Formula, Case, Method, Remark, Result
interfacial S-vacancy–NH complex at the a-HfO₂/1L-MoS₂ interface, 1.5 Å into the monolayer MoS2 from interface 1, HSE06+D3(BJ), one site in one model; shallow levels aren't counted; the passivant doesn't stay bonded at the defect; includes a wider rearrangement of the stack, stable charge state with the Fermi level at the VBM of monolayer MoS₂ 2 e; energetically favored charge state for a Fermi energy at the bottom of the conduction band of single-layer MoS₂ 0.00 e
"amorphous Si₄₀O₇₀ (SiOₓ, x = 1.75)", "reaction Si-Si + HCl → Si-Cl + H-Si of one molecule with one Si-Si bond, at one 2.34 Å bond picked as typical, with the attacked Si bonded to 3 O and 1 Si, and the leaving Si to 3 O and 1 Si at angles of 102°, 115° and 120° to the bond, with the molecule beside it, before it reacts", r²SCAN+rVV10, the glass is a bond-switching model, partial charge of the attacked silicon from Bader analysis 2.55 e; q_Bader(leaving Si) 2.35 e; QTAIM charge of the molecule's Cl atom -0.31 e; Bader charge on the transferred H atom 0.31 e
amorphous Ga-Zn oxide (Ga:Zn = 1:2), "Ga atom (bonded to 4 O; 3.43 Å from the defect) at interstitial H (charge -1; as H on metal; nearest metals Zn at 1.6 Å, Ga at 2.9 Å, Zn at 3.0 Å, Zn at 3.2 Å and Ga at 3.4 Å)", r2SCAN meta-GGA, "not checked against measurements; a learned potential made the glass; usually not the lowest form at this charge; without the cell's charged background, about 0.2 eV higher per unit of positive charge; with the core hole its sign may differ", "Ga 1s binding energy shift without final-state effects, relative to the Ga average in the defect-free film 0.23 eV; initial-state ΔBE(Ga 1s) vs. the same atom without the defect 0.00 eV"
Al(CH₃CH(CH₂)CH₃)Cl₂ adsorbate on Ni₂Al₃(101̄1) with Al termination, -, detailed balance with unit sticking on r²SCAN+rVV10//rev-vdW-DF2, the same calculation in rev-vdW-DF2 missed its lab check on binding energies, log10 of the desorption rate constant in s⁻¹ at 200 °C -8.9; log10 of the desorption rate constant in s⁻¹ at 300 °C -4.3; log10 of the desorption rate constant in s⁻¹ at 400 °C -1.0